First-principles data

| crystal | space group | method | result |
|---|---|---|---|
| KZnUTe3 | P21/m | r²SCAN+rVV10 | abs(CQ) for Zn 5.19 MHz; highest Zn NQR frequency 1.56 MHz |
| BiBrCl4 | C2/c, #15 | r²SCAN+rVV10 | abs(CQ) for Br 910 MHz; highest Br NQR frequency 455 MHz |